* PtPd2NiSi4 (#6), +3.38% shear deformation between [001] and [010]: r2SCAN meta-GGA density of states within about 0.4 eV of the Fermi energy 0.267 states/eV per atom
* Hf3C2N (#12): r2SCAN meta-GGA density of states within about 0.4 eV of the Fermi energy 0.175 states/eV per atom
* Zr5Ge3 (P63/mcm), +3% uniaxial strain along [0001]: WC density of states within about 0.4 eV of the Fermi energy 0.571 states/eV per atom
* MnP-type NiSi: r2SCAN meta-GGA density of states within about 0.4 eV of the Fermi energy 0.250 states/eV per atom
* AlTaTe4 (#187): DFT (PBE) density of states within about 0.4 eV of the Fermi energy 0.643 states/eV per atom
* TiMo3CN3 (#156), -1.5% biaxial strain parallel to (11-20): r2SCAN meta-GGA density of states within about 0.4 eV of the Fermi energy 0.424 states/eV per atom, strain energy Es 10.72 meV per atom, direction-averaged in-plane stress σip (positive for tension) -11.27 GPa
* YBCO (YBa2Cu3O7), -0.5% biaxial strain in the (001) plane: r2SCAN+D3(BJ) density of states within about 0.4 eV of the Fermi energy 0.239 states/eV per atom
* TiTa2Co9 (#123), at 5 gigapascals: DFT (PBEsol) density of states within about 0.4 eV of the Fermi energy 1.115 states/eV per atom